Simulation summary

| Compound | Space group | Method | Result |
|---|---|---|---|
| CdInO(AsO4) | C2/c | r2SCAN | average volume per atom 13.4 Å^3/atom |
| C5H12AlN | P2_1/c | HSE06 | calculated Eg 6.32 eV |